| Formula | System | Functional | Remark | Result |
|---|---|---|---|---|
| O-precovered Ru(0001) (0.25 ML, hcp sites, 2×2) | C atom (bonded to 2 H and 2 C; one of 2 alike) of intact adsorbed BuPO3H2, adsorption density 0.57 nm⁻² | PBEsol ΔSCF on r²SCAN+rVV10 geometries | its lab check passed, but had no case like this | binding energy of the C 1s photoemission line (zero at the Fermi level, calibrated using one measured line) 284.34 eV |
| pristine tantalum (110) substrate | C atom (bonded to O and 2 C, and to Ta of the surface) of intact adsorbed acetylacetone (enol), adsorption density 0.81 nm⁻² | RPBE ΔSCF on r²SCAN+rVV10 geometries | its lab check passed, but had no case like this | binding energy of the C 1s photoemission line (zero at the Fermi level, calibrated using one measured line) 285.53 eV |
| α-cristobalite SiO2(101) surface with 2.4 OSi(CH3)3 and 2.4 OH groups per nm² | C atom (in C5H5F3O2; bonded to O and 2 C, and to C of the surface) of reacted trifluoroacetylacetone (enol) (turned into C6H8F3O2 (with CH3 from the slab, on Si)), adsorption density 0.61 nm⁻² | PBEsol ΔSCF on r²SCAN+rVV10 geometries | its lab check passed, but had no case like this; one of several forms of this termination; other products may be lower | EB(C 1s) (adsorbate-free surface E_vac = 0, calibrated to one experimental line) 292.03 eV |
| hydroxylated monoclinic HfO2 (-111) facet with 2.3 terminal OH and 2.3 μ-OH groups per nm² | C atom (in C9H16HfN2; bonded to H, 2 C and Hf; one of 5 alike) of the adsorbed product of the step O-Hf(C5H5)(NMe2)2* + O → O-Hf(C5H5)(NMe2)(NMeCH2)* + OH (earlier: HfCp(NMe2)3 binds at O-H and loses NMe2 as HNMe2), adsorption density 0.76 nm⁻² | HSE06 ΔSCF on r²SCAN+rVV10 geometries | its lab check passed, but had no case like this; the product may have lower forms | EB(C 1s) (adsorbate-free surface E_vac = 0, calibrated to one experimental line) 289.72 eV |
| hydroxylated hexagonal La2O3(0001), with 10.0 OH per nm² | C atom (in C5H7O2; bonded to O and 2 C; one of 2 alike) of reacted acetylacetone (enol) (split into C5H7O2 (on La) and H (on O)), coverage 0.83 per nm² | PBEsol ΔSCF on r²SCAN+rVV10 geometries | its lab check passed, but had no case like this; one of several forms of this termination; the surface is metastable, as it has a lower form; other products may be lower; a little less sure, as it converged slowly | EB(C 1s) (adsorbate-free surface E_vac = 0, calibrated to one experimental line) 290.84 eV |
| pristine cobalt (0001) substrate | C atom (bonded to 3 H and C; one of 3 alike) of intact adsorbed tBuCOOH, adsorption density 1.19 nm⁻² | RPBE ΔSCF on r²SCAN+rVV10 geometries | its lab check passed, but had no case like this; the hole is probably overscreened in this small cell; a charge-transfer final state, so the main line may lie higher | binding energy of the C 1s photoemission line (zero at the Fermi level, calibrated using one measured line) 285.88 eV |
| surface-hydroxylated anatase TiO2(001) (4.7 OH_t/nm²) | C atom (bonded to 3 H and C; one of 3 alike) of intact adsorbed NEt3, adsorption density 0.78 nm⁻² | PBEsol ΔSCF on r²SCAN+rVV10 geometries | the real surface's full reconstruction is left out; at best metastable, as a reacted form is lower | EB(C 1s) (adsorbate-free surface E_vac = 0, calibrated to one experimental line) 289.99 eV |
| bare m-ZrO2(-111) surface | C atom (bonded to 3 H and Al) of intact adsorbed AlMe2Cl, adsorption density 0.75 nm⁻² | HSE06 ΔSCF on r²SCAN+rVV10 geometries | its lab check passed, but had no case like this | EB(C 1s) (adsorbate-free surface E_vac = 0, calibrated to one experimental line) 288.35 eV |
| OH/H-terminated Si(100)-(2×1) (one of each per dimer, all OH on the same side of the dimer row) | C atom (in a molecule with no bond to the surface; bonded to 3 H and O) of intact adsorbed SiMe3(OMe), adsorption density 0.85 nm⁻² | r²SCAN ΔSCF on r²SCAN+rVV10 geometries | its lab check passed, but had no case like this; the surface is metastable, as it has a lower form | EB(C 1s) (adsorbate-free surface E_vac = 0, calibrated to one experimental line) 291.84 eV |
| bare (0001) face of beta-Si3N4 | C atom (in C2H5; bonded to 3 H and C) of reacted C2H6 (split into C2H5 (on Si) and H (on N)), adsorption density 0.67 nm⁻² | HSE06 ΔSCF on r²SCAN+rVV10 geometries | its lab check passed, but had no case like this; the surface is metastable, as it has a lower form; other products may be lower | EB(C 1s) (adsorbate-free surface E_vac = 0, calibrated to one experimental line) 289.91 eV |
| Ge(100)-(2×1), with one OH and one H on each dimer, and every OH on the same side of the row | C atom (in C2H5Zn; bonded to 3 H and C) of the adsorbed product of the step O-H* + ZnEt2 → O-ZnEt* + C2H6, coverage 0.78 per nm² | r²SCAN ΔSCF on r²SCAN+rVV10 geometries | its lab check passed, but had no case like this; the product may have lower forms | EB(C 1s) (adsorbate-free surface E_vac = 0, calibrated to one experimental line) 289.40 eV |
| bare a-Al2O3 | C atom (bonded to O and 2 C) of intact adsorbed acetylacetone (enol), adsorption density 0.90 nm⁻² | HSE06 ΔSCF on r²SCAN+rVV10 geometries | one small patch, and a learned potential made the glass; at best metastable, as a reacted form is lower | EB(C 1s) (adsorbate-free surface E_vac = 0, calibrated to one experimental line) 292.38 eV |
| uncovered (111) face of In2O3 in its bixbyite form | C atom (bonded to 3 H and C) of intact adsorbed EtOH, adsorption density 0.56 nm⁻² | r²SCAN ΔSCF on r²SCAN+rVV10 geometries | - | EB(C 1s) (adsorbate-free surface E_vac = 0, calibrated to one experimental line) 290.55 eV |
| pristine RuAl (110) facet | C atom (bonded to 3 C and Ru; C-C 1.43 to 1.52 Å, C-Ru 2.23 Å) of intact adsorbed (2,4-dimethylpentadienyl)(ethylcyclopentadienyl)ruthenium, adsorption density 1.00 nm⁻² | RPBE ΔSCF on r²SCAN+rVV10 geometries | its lab check passed, but had no case like this; partly dissociated, with a bond stretched by over 18% | binding energy of the C 1s photoemission line (zero at the Fermi level, calibrated using one measured line) 284.28 eV |
| bare (010) face of beta-Ga2O3 | C atom (in C6H16NSi; bonded to H, N and 2 C; C-N 1.52 Å, C-C 1.53 Å) of reacted SiH3(NiPr2) (split into C6H16NSi (on Ga and O) and H (on Ga)), adsorption density 0.73 nm⁻² | PBEsol ΔSCF on r²SCAN+rVV10 geometries | its lab check passed, but had no case like this; the surface is metastable, as it has a lower form; other products may be lower | EB(C 1s) (adsorbate-free surface E_vac = 0, calibrated to one experimental line) 291.74 eV |
| bare AlN(10-10) | C atom (in C4H10AlO; bonded to 3 H and C; one of 2 alike) of reacted AlMe2(OiPr) (split into C4H10AlO (on Al and N) and CH3 (on Al)), coverage 0.59 per nm² | r²SCAN ΔSCF on r²SCAN+rVV10 geometries | its lab check passed, but had no case like this; other products may be lower | EB(C 1s) (adsorbate-free surface E_vac = 0, calibrated to one experimental line) 289.77 eV |